Simulation summary

Q: What does r2SCAN+rVV10+SOC give for ZnPb4S3Se2 (I4/mmm, #139) (remark: doubtful: it includes the strain energy of another functional's geometry)?
A: The ΔH_f is -0.56 eV per atom.

Q: What does HSE06+BSE give for Ga4B3N7 (R3, #146)?
A: The refractive index at 589 nm including excitonic effects is 2.320.

Task: estimate the r²SCAN result for MgZn3Se3Te (Imm2).
Answer: atomic volume 25.1 Å³ per atom

Q: What does PBEsol give for Ta2Al3 (Cmcm) (at 5 GPa)?
A: The N(E) within ~0.2 eV of E_F is 0.568 states/eV per atom.

Q: What does WC give for HfTa3Si2Ge2 (Pm, #6)?
A: The theoretical electronic band gap is 0.00 eV.

Q: What does optPBE-vdW give for NbV2P (Cmcm) (-3% biaxial strain in the (001) plane, other dimensions held)?
A: The theoretical electronic band gap is 0.00 eV.

Task: estimate the PET-OMat-S (machine-learned potential) result for BaCaCuZn4Ge3 (P-4m2, #115) (under biaxial strain of -1.5% in the (001) plane).
Answer: strain energy per atom 1.723 meV/atom and avg. in-plane stress (+ = tension) -0.970 GPa

Q: What does GLLB-SC give for W2Mo2S5Te3 (P3m1, #156) (-2.4% [11-20] uniaxial strain)?
A: The theoretical electronic band gap is 0.31 eV.